First-principles data

cyclo[C(CCH2)CHCH(O)CHCH]* → cyclo[C(CCH)CHCH(O)CHCH]* + H* on Ru(10-11) by harmonic transition-state theory on optB88-vdW//rev-vdW-DF2 (remark: the same calculation in rev-vdW-DF2 missed its lab check on barriers) -> 200 °C forward rate constant, log10(k/s⁻¹) 9.5, 300 °C forward rate constant, log10(k/s⁻¹) 10.1, 400 °C forward rate constant, log10(k/s⁻¹) 10.6, log10 of the backward rate constant in site⁻¹ s⁻¹ at 300 °C and unit coverages 6.8